formula	space group	system	functional	remark	result
HfNiAl	P-62m, hexagonal	neutral Ni-site vacancy, 1a site (0, 0, 0), Ni-rich conditions	r²SCAN	-	unrelaxed defect formation energy 2.18 eV; ΔM_net 0.0 μB
(0001)-oriented Bi₂Ge₂S₅ surface	P-3m1, trigonal	S termination above Bi	r2SCAN+rVV10	-	vertical relaxation of surface sulfur (negative towards the centre of the slab) 0.00 Å
TiSi₂O₆	C2/c, monoclinic	substitutional Al on the Si site	r2SCAN with HSE06 band edges	further charges may be stable	acceptor level (0/-1) above Ev 1.59 eV; acceptor level (0/-1) below Ec 3.62 eV
PbFCl-type strontium fluorochloride	-	F self-interstitial	r2SCAN with HSE06 band edges	further charges may be stable	300 K emission peak width (FWHM) for capture of a CBM electron by the 0 charge state 0.67 eV
RbDyS₂	R-3m, rhombohedral	Dy-site vacancy	r2SCAN+rVV10 with HSE06 band edges	further charges may be stable	number of unpaired electrons outside 4f shells in charge state +3 0.00; number of unpaired electrons outside 4f shells in charge state +1 0.00; number of unpaired electrons outside 4f shells in charge state -2 1; number of unpaired electrons outside 4f shells in charge state -3 0.00
(411)-oriented TbAgAs₂ surface	Pnma, orthorhombic	As termination above As and Tb₂Ag₂As₂	r²SCAN	-	surface formation energy 0.9 J/m2
Hf₄CN₃	Pm-3m, cubic	-	r²SCAN	-	density of states at the Fermi level with spin-orbit coupling 0.26 per eV per atom; cohesive energy including spin-orbit coupling 7.48 eV per atom
(110)-oriented YBO₂Se surface	Cmc2₁, orthorhombic	Se termination above Y, from the bulk band edges	HSE	-	ionisation energy 5.8 eV
(10-14)-oriented RbYS₂ surface	R-3m, rhombohedral	S termination above RbY, from the bulk band edges	r2SCAN+rVV10	-	electron affinity (EA) 2.3 eV
RbGaCr2O8	C2/m	F on O's site, site 4i at 0.32 0 0.88	HSE	-	donor level (+1/0) above Ev 1.88 eV; donor level (+1/0) below Ec 1.88 eV
4H-silicon carbide	-	defect pair of substitutional Be on the Si site and substitutional vanadium on the Si site	r²SCAN	-	acceptor level (0/-1) above Ev 0.29 eV; double acceptor level (-1/-2) above Ev 1.87 eV
(100)-oriented Gd₅Ru₂O₁₂ surface	C2/m, monoclinic	2 Gd termination above 2 O	r²SCAN	-	calculated energy gap at the surface 1.20 eV